Crystal & Space group & Functional & E_form [eV atom⁻¹] \\
\hline
W2B7 & P321, No. 150 & r2SCAN meta-GGA & 0.0 \\
Hg3SO4 & C2, No. 5 & r2SCAN+rVV10 & -0.9 \\